Computed values

| Formula | Symmetry | System | Functional | Result |
|---|---|---|---|---|
| orthorhombic Ga₅In₂P₇ | Imm2 | Pb at the In position, substituted fraction x = 1/4 | PBEsol | substitution energy E_sub 1.6 eV |
| GaAlN2 | Pmc21 | (010) surface, 16.5 Å film | r2SCAN | ionization potential (IP) 6.0 eV |
| tetragonal In₂Pd | I4/mmm | - | optB88-vdW | average DOS within approximately ±0.2 eV of the Fermi level 0.247 states/eV per atom; mean Fermi velocity ⟨v_F⟩ 11.09 10⁵ m/s |
| monoclinic SnPbRbCsCl₆ | P2/m | - | PBEsol | electron effective mass 0.24 m_e |
| orthorhombic Ga₃As₂Sb (010) | Imm2 | 6.2 Å thick film | PBEsol | average nearest-neighbor distance ⟨d_NN⟩ 2.487 Å; extent of the slab's atomic coordinates along the surface normal 4.583 Å; minimum interatomic distance 2.456 Å |
| tetragonal WGeSi | I4mm | - | PBEsol | lowest Γ-point phonon frequency excluding acoustic modes (imaginary reported as negative) 186.5 cm⁻¹ |
| tetragonal AlAg₃ (100) | I4/mmm | 4.0 Å thick film | PBEsol | average nearest-neighbor distance ⟨d_NN⟩ 2.706 Å; extent of the slab's atomic coordinates along the surface normal 2.330 Å; minimum interatomic distance 2.668 Å |
| orthorhombic Ni₃TaTi₂Ge₃ | Amm2 | - | PBE | heat of formation -0.5 eV per atom |
| tetragonal ordered Ga₀.₈Al₀.₂P (100) | I-4 | 4.4 Å thick film | PBE | calculated bandgap energy 0.0 eV |
| trigonal ordered Hf₀.₂₅Zr₀.₇₅Se₂ | P-3m1 | - | PBE+D3(BJ) | VRH shear modulus G 26.97 GPa; Young's modulus E in the Hill approximation 64.62 GPa; elastic stiffness constant C11 115.4 GPa; elastic stiffness constant C12 23.03 GPa; elastic stiffness constant C13 8.25 GPa; elastic stiffness constant C33 46.45 GPa |
| tetragonal CuTi (110) | P4/mmm | 9.3 Å thick film | LDA | calculated bandgap energy 0.0 eV |
| antifluorite Mg₂Ge | Fm-3m | Sn at the Ge position, substituted fraction x = 1/16 | PET-MAD-S 1.6 (machine-learned potential) | substitution energy E_sub 0.4 eV |
| B2NP | P3m1 | (11-20) surface, 7.2 Å film | PBE | conduction band minimum below the vacuum level 3.9 eV |
| NaSn3 | Pm-3m | - | r2SCAN | average DOS within approximately ±0.4 eV of the Fermi level 0.449 states/eV per atom |
| rhombohedral Sc₂BaB₂O₇ | R32 | - | MACE-MPA-0 (machine-learned potential) | VRH shear modulus G 18.94 GPa; Young's modulus E in the Hill approximation 52.37 GPa; elastic stiffness constant C11 113.2 GPa; elastic stiffness constant C12 53.34 GPa; elastic stiffness constant C13 53.17 GPa; elastic stiffness constant C33 122.8 GPa |
| WSSe | - | neutral vacancy on the Se sublattice in a sheet, 36-atom supercell, elemental reference states | r2SCAN | energy of formation 2.6 eV |